{"compound": "cubic Mo3Al", "space_group": "Pm-3n", "method": "PBEsol + non-self-consistent spin-orbit coupling on rescaled r²SCAN geometries", "remark": "not checked against measurements", "bulk ballistic G/A along [010] (T = 300 K) [×10¹⁵ S/m²]": 0.554}
{"compound": "cubic IrAl", "space_group": "Pm-3m", "method": "RPBE on rescaled r²SCAN geometries", "remark": "not checked against measurements", "bulk ballistic G/A along [10-1] (T = 300 K) [×10¹⁵ S/m²]": 0.321}